Simulation summary

Q: What does PET-MAD-S 1.6 (machine-learned potential) give for Be2Zn4Se4STe (P1)?
A: The volume is 21 Å³/atom.

Q: What does PBEsol give for monoclinic HfGe₃O₈ (C2/m) (remark: without LO-TO splitting)?
A: The highest zone-center phonon frequency is 801 cm-1.

Task: estimate the WC result for trigonal PdAuNiSn (P3m1) (constrained to the InAuNiSn lattice).
Answer: theoretical band gap 0.0 eV

Q: What does PBEsol give for tetragonal Ba₄MgSn (P4/mmm)?
A: The density of states within about 0.2 eV of the Fermi level is 0.798 states/eV per atom, the shear modulus (Hill average) is 7.54 GPa, the Young's modulus (Hill average) is 19.28 GPa, the elastic constant C11 is 23.01 GPa, the elastic constant C12 is 16.79 GPa and the elastic constant C13 is 11.06 GPa.